Computed values

With r2SCAN on HSE06 geometries, we obtain for an Al substitutional on Sn in rutile SnO$_{2}$ (charge 0, spin 1/2, about C2v symmetry, nucleus: Sn with 6 O at 2.03 to 2.21 Å, 2.21 Å from the atom with the most spin, mean of 2 alike) (remark: the isotropic part lacks core polarization) an a$_{iso}$(¹¹⁹Sn) of 126 MHz and an anisotropic ¹¹⁹Sn hyperfine coupling constant b (A∥ = a + 2b) of 5.94 MHz.